First-principles data

Crystal	Symmetry	System	Theory	Formation energy of a surface S vacancy [eV]
Al$_2$GeS$_4$	No. 164	element: S, face: (0 0 1)	r²SCAN+D4	4.55